Simulation summary

## MnVO4 in Cmmm
BLYP results
remark: doubtful
near-Fermi-level density of states (DOS, window half-width ≈ 0.2 eV): 0.532 states/eV per atom
spin polarisation of the electronic states near the Fermi level: 2.97 %
maximum spin magnetic moment on a single atom: 2.713 μB

## Nb4W2Mo3 in P-3m1, trigonal, under biaxial strain of +0.5% in the (0001) plane
mBEEF results
remark: doubtful
near-Fermi-level density of states (DOS, window half-width ≈ 0.2 eV): 0.561 states/eV per atom

## Ti3MoN4 in R-3m, +3% biaxial strain in the (0001) plane
rSCAN results
near-Fermi-level density of states (DOS, window half-width ≈ 0.2 eV): 0.494 states/eV per atom

## DyLuNi2Ga4 in Amm2, orthorhombic
HSE06 results
remark: not the ground state
near-Fermi-level density of states (DOS, window half-width ≈ 0.2 eV): 0.320 states/eV per atom
spin polarisation of the electronic states near the Fermi level: -13.09 %
maximum spin magnetic moment on a single atom: 5.069 μB

## Ag2B in P6_3/mmc, hexagonal
SCAN results
near-Fermi-level density of states (DOS, window half-width ≈ 0.2 eV): 0.342 states/eV per atom

## NbMoNi2Co4 in Cmmm, orthorhombic
PBEsol results
near-Fermi-level density of states (DOS, window half-width ≈ 0.2 eV): 0.801 states/eV per atom
spin polarisation of the electronic states near the Fermi level: -19.45 %
maximum spin magnetic moment on a single atom: 0.108 μB

## Mo2VSi2 in P4/mbm, tetragonal, under biaxial strain of +1.2% in the (001) plane
TM results
near-Fermi-level density of states (DOS, window half-width ≈ 0.2 eV): 0.821 states/eV per atom

## InCuBi2O2S2 in P-4m2, on the lattice of LiCuBi2O2S2
LDA results
near-Fermi-level density of states (DOS, window half-width ≈ 0.2 eV): 0.327 states/eV per atom

## Ca2W2N5 in C2/m, +4.5% shear strain between [010] and [001]
r2SCAN results
near-Fermi-level density of states (DOS, window half-width ≈ 0.2 eV): 0.179 states/eV per atom
total energy per atom referenced to zero strain: 5.684 meV/atom
tangential stress: 2.735 GPa

## Sc4Pt2PdLi in R-3m, rhombohedral
PBEsol results
near-Fermi-level density of states (DOS, window half-width ≈ 0.2 eV): 0.813 states/eV per atom

## La2CuIrAs2O2 in P-4m2, tetragonal
PBEsol results
near-Fermi-level density of states (DOS, window half-width ≈ 0.2 eV): 0.428 states/eV per atom

## AuAlTi2O6 in P4/mmm, tetragonal
r2SCAN results
remark: doubtful: the average over energy may be far from the value at the Fermi level itself, and can even change the other way
near-Fermi-level density of states (DOS, window half-width ≈ 0.2 eV): 0.180 states/eV per atom